Relaxed structures from a DFT study of P at the coincidence interface of Mo(110) with N-terminated WC-type TaN(0001)

They can include metastable forms and reference structures, such as a clean host or a free molecule. Learned potentials proposed many of the starting structures, and made any amorphous part.

A periodic cell (Mo88N56PTa42), relaxed in r2SCAN with the first 43 atoms held:
187
Lattice="0 7.7175 0 -13.6428 0 0 0.6107 1.8029 22.695" pbc="T T T"
Ta -2.503 2.002 19.205
Ta -5.38 2.527 19.199
Ta -0.578 4.255 19.222
Ta -3.467 4.739 19.202
Ta -6.343 5.292 19.223
Ta -1.54 6.986 19.209
Ta -4.421 7.488 19.194
Ta -7.311 8.058 19.226
Ta 0.396 9.234 19.241
Ta -8.296 3.112 19.259
Ta -11.268 3.704 19.316
Ta -9.288 5.874 19.284
Ta -12.262 6.477 19.276
Ta -10.272 8.638 19.3
N -6.949 1.996 20.497
N -7.91 4.771 20.52
N -5.987 6.945 20.514
N -8.869 7.511 20.513
N -9.873 2.564 20.58
N -13.005 3.226 20.629
N -2.207 3.646 20.614
N -5.044 4.138 20.58
N -0.305 5.943 20.621
N -3.147 6.373 20.606
N -12.034 8.201 20.637
N -1.248 8.647 20.626
N -4.09 9.1 20.596
N -10.993 5.407 20.696
Mo -2.553 1.939 22.058
Mo -5.4 2.187 22.071
Mo -0.736 4.326 22.074
Mo -3.5 4.634 22.053
Mo -12.505 6.724 22.143
Mo -1.613 6.983 22.061
Mo -4.436 7.294 22.051
Mo 0.211 9.377 22.099
Mo -10.798 1.793 22.237
Mo -8.129 2.03 22.219
Mo -9.119 4.539 22.16
Mo -6.352 4.677 22.176
Mo -9.86 7.12 22.222
Mo -7.203 7.239 22.205
Mo -11.783 4.179 22.285
Mo -2.388 1.427 1.641
Mo -7.86 1.5 1.625
Mo -5.099 1.505 1.616
Mo -3.282 4.038 1.613
Mo -6.014 4.076 1.614
Mo -1.469 6.534 1.645
Mo -4.193 6.631 1.606
Mo -6.925 6.651 1.627
Mo -11.501 3.946 1.749
Mo -0.567 3.931 1.685
Mo -8.789 4.04 1.658
Mo -12.425 6.49 1.741
Mo -9.681 6.595 1.74
Mo -13.327 1.336 1.76
Mo -10.594 1.411 1.765
Mo -9.65 2.731 3.943
Mo -6.933 2.794 3.887
Mo -4.222 2.8 3.874
Mo -1.51 2.772 3.92
Mo -13.329 5.312 3.946
Mo -7.836 5.34 3.898
Mo -5.131 5.377 3.87
Mo -2.419 5.356 3.906
Mo -8.746 7.893 3.93
Mo -3.314 7.937 3.886
Mo -0.599 7.901 3.942
Mo -6.031 7.951 3.871
Mo -12.418 2.735 3.971
Mo -10.573 5.301 3.954
Mo -11.493 7.87 3.97
Mo -7.844 1.459 6.125
Mo -5.14 1.511 6.129
Mo -2.421 1.533 6.139
Mo -8.746 4.037 6.139
Mo -6.036 4.077 6.103
Mo -3.316 4.095 6.114
Mo -9.667 6.595 6.14
Mo -6.932 6.648 6.133
Mo -4.222 6.674 6.098
Mo -1.503 6.66 6.146
Mo -13.33 1.489 6.172
Mo -10.593 1.465 6.157
Mo -11.503 4.035 6.16
Mo -0.605 4.081 6.168
Mo -12.428 6.623 6.173
Mo -9.666 2.681 8.345
Mo -4.218 2.954 8.342
Mo -5.155 5.475 8.289
Mo -8.76 7.837 8.331
P -6.044 7.994 8.261
Mo -3.342 8.067 8.346
Mo -12.385 2.732 8.41
Mo -6.941 2.726 8.377
Mo -1.487 2.873 8.408
Mo -10.578 5.259 8.362
Mo -7.88 5.265 8.364
Mo -13.297 5.355 8.415
Mo -2.426 5.494 8.383
Mo -11.467 7.845 8.379
Mo -0.596 7.984 8.414
Mo -10.243 1.011 10.629
Mo -13.158 1.432 10.632
Mo -2.424 1.8 10.608
Mo -8.314 3.175 10.65
Mo -11.222 3.741 10.636
Mo -0.479 4.13 10.624
Mo -3.372 4.511 10.611
Mo -9.285 5.957 10.645
Mo -12.197 6.458 10.632
Mo -1.453 6.808 10.609
Mo -4.45 7.224 10.57
Mo -7.267 8.099 10.584
Mo -5.302 2.438 10.655
Mo -6.308 5.191 10.652
N -4.085 1.345 12.025
N -7.045 1.998 12.043
N -2.111 3.565 12.042
N -5.066 4.103 12.022
N -3.125 6.321 11.995
N -6.073 6.913 12.026
N -8.961 7.577 12.036
N -1.145 8.552 12.047
N -9.946 2.607 12.066
N -12.841 3.105 12.062
N -8.031 4.789 12.067
N -10.91 5.359 12.062
N -0.173 5.827 12.054
N -11.87 8.097 12.06
Ta -2.469 1.945 13.442
Ta -3.446 4.698 13.437
Ta -1.495 6.921 13.444
Ta -4.425 7.453 13.429
Ta -7.35 8.059 13.448
Ta -13.185 1.441 13.465
Ta -5.4 2.5 13.452
Ta -8.328 3.112 13.472
Ta -11.241 3.673 13.478
Ta -0.517 4.182 13.459
Ta -6.382 5.282 13.454
Ta -9.296 5.882 13.474
Ta -12.213 6.42 13.471
Ta -10.265 8.638 13.472
N -4.096 1.413 14.879
N -7.027 1.988 14.902
N -9.95 2.565 14.93
N -12.862 3.105 14.918
N -2.145 3.627 14.886
N -5.074 4.176 14.883
N -8.003 4.759 14.916
N -10.921 5.322 14.93
N -0.194 5.852 14.904
N -3.122 6.377 14.875
N -6.052 6.941 14.887
N -8.975 7.524 14.92
N -11.891 8.074 14.923
N -1.169 8.595 14.893
Ta -2.477 1.985 16.323
Ta -5.402 2.532 16.325
Ta -0.528 4.208 16.344
Ta -3.452 4.736 16.319
Ta -6.378 5.293 16.337
Ta -1.503 6.955 16.329
Ta -4.426 7.49 16.315
Ta -7.353 8.056 16.344
Ta -13.196 1.459 16.357
Ta -8.328 3.103 16.364
Ta -11.25 3.669 16.388
Ta -9.303 5.866 16.376
Ta -12.223 6.424 16.373
Ta -10.277 8.627 16.381
N -4.097 1.429 17.746
N -3.128 6.395 17.748
N -7.02 1.994 17.765
N -9.956 2.566 17.825
N -12.881 3.138 17.805
N -2.16 3.651 17.759
N -5.07 4.187 17.753
N -8 4.759 17.786
N -10.937 5.33 17.836
N -0.213 5.884 17.786
N -6.041 6.945 17.753
N -8.98 7.518 17.8
N -11.91 8.096 17.816
N -1.187 8.626 17.77

A periodic cell (Mo88N56PTa42), relaxed in r2SCAN with the first 43 atoms held:
187
Lattice="0 7.7175 0 -13.6428 0 0 0.6107 1.8029 22.695" pbc="T T T"
Ta -2.503 2.002 19.205
Ta -5.38 2.527 19.199
Ta -0.578 4.255 19.222
Ta -3.467 4.739 19.202
Ta -6.343 5.292 19.223
Ta -1.54 6.986 19.209
Ta -4.421 7.488 19.194
Ta -7.311 8.058 19.226
Ta 0.396 9.234 19.241
Ta -8.296 3.112 19.259
Ta -11.268 3.704 19.316
Ta -9.288 5.874 19.284
Ta -12.262 6.477 19.276
Ta -10.272 8.638 19.3
N -6.949 1.996 20.497
N -7.91 4.771 20.52
N -5.987 6.945 20.514
N -8.869 7.511 20.513
N -9.873 2.564 20.58
N -13.005 3.226 20.629
N -2.207 3.646 20.614
N -5.044 4.138 20.58
N -0.305 5.943 20.621
N -3.147 6.373 20.606
N -12.034 8.201 20.637
N -1.248 8.647 20.626
N -4.09 9.1 20.596
N -10.993 5.407 20.696
Mo -2.553 1.939 22.058
Mo -5.4 2.187 22.071
Mo -0.736 4.326 22.074
Mo -3.5 4.634 22.053
Mo -12.505 6.724 22.143
Mo -1.613 6.983 22.061
Mo -4.436 7.294 22.051
Mo 0.211 9.377 22.099
Mo -10.798 1.793 22.237
Mo -8.129 2.03 22.219
Mo -9.119 4.539 22.16
Mo -6.352 4.677 22.176
Mo -9.86 7.12 22.222
Mo -7.203 7.239 22.205
Mo -11.783 4.179 22.285
Mo -5.086 1.449 1.617
Mo -2.369 1.373 1.636
Mo -7.848 1.458 1.626
Mo -6.001 4.029 1.615
Mo -3.271 3.979 1.612
Mo -1.452 6.475 1.642
Mo -6.913 6.604 1.631
Mo -4.181 6.578 1.605
Mo -11.49 3.902 1.749
Mo -0.552 3.876 1.685
Mo -8.779 4.002 1.66
Mo -12.412 6.443 1.742
Mo -9.673 6.553 1.739
Mo -13.314 1.287 1.76
Mo -10.585 1.365 1.765
Mo -9.648 2.634 3.943
Mo -6.92 2.677 3.89
Mo -4.198 2.675 3.867
Mo -1.495 2.67 3.914
Mo -13.31 5.221 3.942
Mo -7.826 5.228 3.905
Mo -2.39 5.239 3.883
Mo -5.107 5.256 3.872
Mo -8.733 7.788 3.935
Mo -6.006 7.829 3.881
Mo -3.282 7.811 3.88
Mo -0.577 7.805 3.927
Mo -12.413 2.648 3.98
Mo -10.563 5.21 3.956
Mo -11.485 7.783 3.976
Mo -7.824 1.31 6.13
Mo -5.103 1.311 6.078
Mo -2.385 1.357 6.135
Mo -8.746 3.891 6.143
Mo -6.007 3.874 6.1
Mo -3.302 3.919 6.125
Mo -6.913 6.456 6.126
Mo -4.209 6.458 6.082
Mo -1.473 6.497 6.142
Mo -10.572 1.335 6.163
Mo -13.317 1.364 6.178
Mo -11.482 3.914 6.169
Mo -0.577 3.945 6.158
Mo -12.397 6.507 6.18
Mo -9.652 6.464 6.153
P -2.278 5.241 8.21
Mo -6.944 2.491 8.333
Mo -4.23 2.482 8.339
Mo -7.834 5.071 8.322
Mo -8.741 7.646 8.344
Mo -3.244 7.692 8.297
Mo -9.633 2.527 8.366
Mo -12.365 2.624 8.418
Mo -1.494 2.762 8.396
Mo -10.54 5.122 8.392
Mo -5.086 5.084 8.408
Mo -13.272 5.241 8.415
Mo -6.007 7.641 8.355
Mo -11.434 7.73 8.41
Mo -0.553 7.86 8.421
Mo -3.301 4.824 10.494
Mo -10.287 1.042 10.641
Mo -13.167 1.419 10.631
Mo -2.47 1.862 10.624
Mo -5.428 2.682 10.641
Mo -8.356 3.297 10.641
Mo -11.244 3.752 10.643
Mo -0.49 4.102 10.619
Mo -6.394 5.463 10.629
Mo -9.322 6.038 10.639
Mo -12.215 6.44 10.637
Mo -1.466 6.894 10.636
Mo -4.423 7.615 10.632
Mo -7.384 8.245 10.642
N -4.149 1.52 12.039
N -12.877 3.132 12.046
N -2.167 3.65 12.003
N -5.106 4.298 12.019
N -3.149 6.435 12.001
N -1.176 8.596 12.03
N -7.074 2.13 12.056
N -9.962 2.662 12.067
N -8.039 4.888 12.064
N -10.928 5.39 12.068
N -0.194 5.861 12.054
N -6.104 7.073 12.052
N -9.001 7.639 12.066
N -11.898 8.116 12.068
Ta -2.498 2.022 13.437
Ta -5.428 2.619 13.447
Ta -3.471 4.787 13.41
Ta -1.52 6.974 13.449
Ta -4.456 7.56 13.441
Ta -13.212 1.478 13.466
Ta -8.351 3.19 13.475
Ta -11.266 3.714 13.48
Ta -0.547 4.225 13.452
Ta -6.4 5.382 13.451
Ta -9.322 5.94 13.479
Ta -12.238 6.454 13.475
Ta -7.378 8.147 13.466
Ta -10.295 8.689 13.482
N -4.117 1.484 14.883
N -7.046 2.058 14.908
N -9.97 2.609 14.934
N -12.884 3.14 14.914
N -2.17 3.681 14.875
N -5.089 4.25 14.883
N -8.021 4.818 14.919
N -10.94 5.357 14.933
N -0.216 5.889 14.903
N -3.142 6.435 14.874
N -6.069 7.011 14.897
N -8.997 7.573 14.927
N -11.911 8.107 14.925
N -1.191 8.641 14.889
Ta -2.491 2.023 16.321
Ta -5.414 2.577 16.324
Ta -0.542 4.237 16.341
Ta -3.464 4.777 16.313
Ta -6.39 5.337 16.337
Ta -1.517 6.987 16.329
Ta -4.438 7.533 16.317
Ta -7.366 8.098 16.349
Ta 0.432 1.486 16.357
Ta -8.342 3.142 16.366
Ta -11.264 3.697 16.389
Ta -9.317 5.9 16.379
Ta -12.237 6.45 16.374
Ta -10.291 8.658 16.385
N -4.103 1.452 17.746
N -3.135 6.415 17.748
N -7.027 2.017 17.767
N -9.964 2.585 17.827
N -12.89 3.152 17.805
N -2.167 3.67 17.758
N -5.075 4.21 17.753
N -8.006 4.78 17.788
N -10.944 5.345 17.837
N -0.221 5.899 17.785
N -6.047 6.968 17.756
N -8.987 7.538 17.803
N -11.918 8.111 17.817
N -1.194 8.643 17.77

A periodic cell (Mo88N56PTa42), relaxed in r2SCAN with the first 43 atoms held:
187
Lattice="0 7.7175 0 -13.6428 0 0 0.6107 1.8029 22.695" pbc="T T T"
Ta -2.503 2.002 19.205
Ta -5.38 2.527 19.199
Ta -0.578 4.255 19.222
Ta -3.467 4.739 19.202
Ta -6.343 5.292 19.223
Ta -1.54 6.986 19.209
Ta -4.421 7.488 19.194
Ta -7.311 8.058 19.226
Ta 0.396 9.234 19.241
Ta -8.296 3.112 19.259
Ta -11.268 3.704 19.316
Ta -9.288 5.874 19.284
Ta -12.262 6.477 19.276
Ta -10.272 8.638 19.3
N -6.949 1.996 20.497
N -7.91 4.771 20.52
N -5.987 6.945 20.514
N -8.869 7.511 20.513
N -9.873 2.564 20.58
N -13.005 3.226 20.629
N -2.207 3.646 20.614
N -5.044 4.138 20.58
N -0.305 5.943 20.621
N -3.147 6.373 20.606
N -12.034 8.201 20.637
N -1.248 8.647 20.626
N -4.09 9.1 20.596
N -10.993 5.407 20.696
Mo -2.553 1.939 22.058
Mo -5.4 2.187 22.071
Mo -0.736 4.326 22.074
Mo -3.5 4.634 22.053
Mo -12.505 6.724 22.143
Mo -1.613 6.983 22.061
Mo -4.436 7.294 22.051
Mo 0.211 9.377 22.099
Mo -10.798 1.793 22.237
Mo -8.129 2.03 22.219
Mo -9.119 4.539 22.16
Mo -6.352 4.677 22.176
Mo -9.86 7.12 22.222
Mo -7.203 7.239 22.205
Mo -11.783 4.179 22.285
Mo -2.373 1.402 1.629
Mo -7.855 1.484 1.62
Mo -5.095 1.485 1.608
Mo -3.273 4.011 1.606
Mo -6.01 4.06 1.601
Mo -1.459 6.507 1.639
Mo -6.92 6.634 1.622
Mo -4.186 6.611 1.596
Mo -11.495 3.929 1.744
Mo -0.557 3.909 1.676
Mo -8.783 4.027 1.656
Mo -12.415 6.469 1.733
Mo -9.68 6.579 1.735
Mo -13.32 1.315 1.755
Mo -10.589 1.395 1.76
Mo -4.213 2.754 3.847
Mo -9.653 2.695 3.93
Mo -6.936 2.748 3.873
Mo -1.499 2.729 3.901
Mo -13.314 5.271 3.935
Mo -10.566 5.262 3.946
Mo -7.836 5.297 3.89
Mo -5.115 5.329 3.856
Mo -2.4 5.308 3.881
Mo -8.745 7.852 3.922
Mo -6.025 7.902 3.858
Mo -3.302 7.886 3.867
Mo -0.584 7.858 3.926
Mo -12.406 2.698 3.966
Mo -11.485 7.831 3.964
Mo -10.572 1.407 6.145
Mo -7.83 1.397 6.12
Mo -5.125 1.436 6.069
Mo -2.408 1.466 6.086
Mo -8.754 3.971 6.14
Mo -6.031 3.991 6.065
Mo -3.3 4.029 6.093
Mo -0.587 4.026 6.149
Mo -9.658 6.54 6.143
Mo -6.929 6.555 6.088
Mo -4.215 6.591 6.084
Mo -1.496 6.6 6.121
Mo -13.312 1.449 6.154
Mo -11.491 3.991 6.173
Mo -12.408 6.574 6.161
Mo -9.638 2.597 8.345
Mo -6.938 2.62 8.349
Mo -4.201 2.792 8.277
Mo -7.844 5.171 8.328
Mo -5.128 5.283 8.299
Mo -8.745 7.739 8.335
Mo -6.043 7.797 8.344
Mo -3.326 7.987 8.322
Mo -0.652 8.001 8.331
Mo -12.367 2.686 8.418
Mo -1.487 2.842 8.389
Mo -10.523 5.161 8.408
Mo -13.298 5.293 8.43
Mo -2.407 5.431 8.373
Mo -11.423 7.808 8.392
P -12.752 6.853 10.041
Mo -10.213 1.109 10.641
Mo -2.423 1.82 10.622
Mo -5.346 2.536 10.633
Mo -0.532 4.026 10.624
Mo -3.418 4.576 10.638
Mo -6.361 5.381 10.644
Mo -9.295 5.987 10.646
Mo -1.476 6.801 10.626
Mo -4.367 7.368 10.63
Mo -13.156 1.42 10.659
Mo -8.334 3.236 10.661
Mo -11.236 3.74 10.654
Mo -7.343 8.183 10.663
N -4.11 1.387 12.008
N -2.148 3.575 12.044
N -5.109 4.196 12.033
N -3.119 6.324 12.026
N -7.057 2.07 12.067
N -9.93 2.655 12.09
N -12.858 3.112 12.065
N -8.015 4.84 12.07
N -10.862 5.331 12.115
N -6.089 7 12.053
N -8.985 7.619 12.054
N -1.17 8.573 12.069
N -0.284 5.804 12.152
N -11.851 8.2 12.158
Ta -12.216 6.432 13.387
Ta -4.439 7.491 13.449
Ta -13.183 1.462 13.48
Ta -2.488 1.963 13.452
Ta -5.412 2.55 13.454
Ta -8.327 3.152 13.488
Ta -11.24 3.708 13.487
Ta -0.539 4.194 13.471
Ta -3.469 4.721 13.454
Ta -6.39 5.329 13.465
Ta -9.309 5.904 13.48
Ta -1.511 6.925 13.462
Ta -7.363 8.103 13.474
Ta -10.277 8.674 13.488
N -4.11 1.438 14.887
N -7.031 2.02 14.915
N -9.954 2.592 14.945
N -12.87 3.121 14.933
N -2.159 3.641 14.898
N -5.087 4.203 14.895
N -8.009 4.788 14.928
N -10.93 5.346 14.924
N -0.203 5.864 14.907
N -3.137 6.396 14.891
N -6.06 6.971 14.903
N -8.983 7.548 14.937
N -11.896 8.088 14.925
N -1.179 8.611 14.905
Ta -2.482 1.997 16.329
Ta -5.408 2.549 16.331
Ta -0.532 4.219 16.347
Ta -3.458 4.75 16.327
Ta -6.384 5.312 16.344
Ta -1.507 6.966 16.335
Ta -4.432 7.506 16.324
Ta 0.441 1.469 16.36
Ta -8.335 3.122 16.372
Ta -11.256 3.684 16.389
Ta -9.311 5.884 16.378
Ta -12.229 6.436 16.355
Ta -7.36 8.074 16.354
Ta -10.284 8.642 16.386
N -4.101 1.438 17.751
N -7.023 2.004 17.771
N -9.96 2.576 17.83
N -12.884 3.143 17.81
N -2.163 3.657 17.765
N -5.074 4.195 17.758
N -8.003 4.77 17.792
N -10.942 5.34 17.837
N -0.213 5.891 17.787
N -3.131 6.402 17.754
N -6.044 6.954 17.759
N -8.983 7.527 17.806
N -11.914 8.099 17.817
N -1.19 8.632 17.775

A slab (Mo89N56PTa42), relaxed in r2SCAN with the first 43 atoms held:
188
Lattice="0 7.7175 0 -13.6428 0 0 0 0 34.03" pbc="T T F"
Ta -7.311 0.34 13.397
Ta -13.247 1.516 13.412
Ta -2.503 2.002 13.376
Ta -5.38 2.527 13.371
Ta -8.296 3.112 13.43
Ta -0.578 4.255 13.393
Ta -3.467 4.739 13.373
Ta -6.343 5.292 13.394
Ta -12.262 6.477 13.447
Ta -1.54 6.986 13.381
Ta -4.421 7.488 13.366
Ta -10.272 0.92 13.471
Ta -11.268 3.704 13.487
Ta -9.288 5.874 13.455
N -6.949 1.996 14.668
N -7.91 4.771 14.691
N -5.987 6.945 14.685
N -8.869 7.511 14.684
N -12.034 0.483 14.808
N -1.248 0.929 14.797
N -4.09 1.382 14.767
N -9.873 2.564 14.752
N -13.005 3.226 14.801
N -2.207 3.646 14.785
N -5.044 4.138 14.751
N -0.305 5.943 14.792
N -3.147 6.373 14.777
N -10.993 5.407 14.867
Mo -2.553 1.939 16.229
Mo -5.4 2.187 16.242
Mo -0.736 4.326 16.245
Mo -3.5 4.634 16.224
Mo -1.613 6.983 16.233
Mo -4.436 7.294 16.222
Mo -13.432 1.659 16.27
Mo -9.119 4.539 16.331
Mo -6.352 4.677 16.347
Mo -12.505 6.724 16.314
Mo -10.798 1.793 16.408
Mo -8.129 2.03 16.39
Mo -9.86 7.12 16.394
Mo -7.203 7.239 16.376
Mo -11.783 4.179 16.456
N -1.131 0.951 6.517
N -4.056 1.507 6.498
N -6.983 2.057 6.526
N -12.827 3.149 6.547
N -2.105 3.709 6.507
N -5.032 4.264 6.503
N -7.957 4.81 6.543
N -0.158 5.909 6.531
N -3.08 6.467 6.5
N -6.008 7.02 6.512
N -11.854 0.389 6.557
N -9.905 2.597 6.564
N -10.879 5.35 6.565
N -8.932 7.562 6.555
Ta -2.457 2.038 7.53
Ta -5.387 2.59 7.528
Ta -3.433 4.795 7.524
Ta -6.365 5.345 7.542
Ta -1.482 6.997 7.541
Ta -4.41 7.552 7.521
Ta -7.344 0.381 7.556
Ta -10.271 0.921 7.597
Ta -13.18 1.476 7.572
Ta -8.321 3.134 7.576
Ta -11.241 3.677 7.6
Ta -0.509 4.237 7.557
Ta -9.297 5.886 7.591
Ta -12.211 6.434 7.588
N -1.173 0.915 9.124
N -4.109 1.458 9.104
N -7.05 2.009 9.132
N -2.151 3.668 9.113
N -5.091 4.213 9.109
N -8.026 4.767 9.15
N -0.197 5.879 9.14
N -3.129 6.421 9.106
N -6.071 6.968 9.118
N -11.9 0.367 9.166
N -9.968 2.568 9.173
N -12.867 3.125 9.156
N -10.934 5.325 9.175
N -8.999 7.526 9.162
Ta -7.361 0.352 10.521
Ta -13.203 1.473 10.536
Ta -2.483 2.011 10.494
Ta -5.409 2.554 10.493
Ta -8.336 3.112 10.542
Ta -0.533 4.226 10.519
Ta -3.458 4.762 10.489
Ta -6.385 5.311 10.509
Ta -1.508 6.977 10.504
Ta -4.433 7.515 10.487
Ta -10.284 0.916 10.566
Ta -11.256 3.676 10.572
Ta -9.31 5.872 10.559
Ta -12.229 6.434 10.555
N -4.101 1.441 11.929
N -2.164 3.663 11.944
N -5.073 4.197 11.937
N -3.132 6.407 11.933
N -6.044 6.954 11.939
N -11.914 0.385 12.007
N -1.191 0.92 11.956
N -7.022 2.002 11.95
N -9.959 2.572 12.016
N -12.885 3.145 11.994
N -8.001 4.765 11.974
N -10.94 5.336 12.027
N -0.218 5.893 11.973
N -8.981 7.523 11.99
Mo -0.847 0.587 18.502
Mo -6.306 0.713 18.493
Mo -3.574 0.688 18.474
Mo -1.765 3.2 18.494
Mo -7.239 3.282 18.495
Mo -4.482 3.28 18.483
Mo -13.586 5.705 18.543
Mo -8.165 5.828 18.525
Mo -2.664 5.808 18.474
Mo -5.397 5.857 18.479
Mo -11.802 0.553 18.594
Mo -9.06 0.659 18.603
Mo -12.707 3.115 18.618
Mo -9.974 3.193 18.626
Mo -10.877 5.729 18.611
Mo -2.693 1.949 20.735
Mo -5.413 1.982 20.735
Mo -3.602 4.541 20.732
Mo -4.504 7.119 20.726
Mo -1.787 7.082 20.742
Mo -13.612 1.926 20.777
Mo -10.86 1.92 20.815
Mo -8.123 1.946 20.792
Mo -11.79 4.489 20.816
Mo -9.03 4.503 20.792
Mo -6.32 4.549 20.751
Mo -0.886 4.51 20.761
Mo -12.701 7.063 20.782
Mo -9.952 7.069 20.798
Mo -7.22 7.103 20.771
Mo -11.789 0.642 23.014
Mo -0.883 0.647 22.968
Mo -9.039 0.66 23.024
Mo -6.317 0.652 22.992
Mo -3.608 0.653 22.965
Mo -12.702 3.219 23.006
Mo -9.96 3.22 23.02
Mo -7.228 3.225 23.01
Mo -4.515 3.232 22.962
Mo -1.794 3.223 22.975
Mo -13.616 5.792 22.991
Mo -10.862 5.788 23.001
Mo -8.138 5.799 23.007
Mo -5.422 5.791 22.986
Mo -2.702 5.799 22.98
Mo -2.71 1.91 25.165
Mo -13.624 1.951 25.245
Mo -5.434 1.953 25.227
Mo -11.788 4.521 25.238
Mo -6.326 4.505 25.237
Mo -3.597 4.502 25.241
Mo -0.878 4.511 25.226
Mo -12.683 7.106 25.197
Mo -9.953 7.087 25.241
Mo -7.224 7.083 25.235
Mo -4.5 7.061 25.227
Mo -1.773 7.079 25.225
Mo -8.135 1.934 25.264
Mo -10.88 1.955 25.262
Mo -9.026 4.494 25.253
Mo -11.8 0.634 27.333
Mo -9.043 0.582 27.33
Mo -6.295 0.612 27.33
Mo -3.6 0.646 27.322
Mo -0.886 0.67 27.336
Mo -4.476 3.212 27.314
Mo -8.162 5.818 27.334
Mo -5.413 5.847 27.32
Mo -12.689 3.239 27.443
Mo -10.057 3.238 27.353
Mo -1.865 3.166 27.375
Mo -13.554 5.842 27.366
Mo -10.855 5.779 27.353
Mo -2.665 5.811 27.43
P -0.896 4.518 29.067
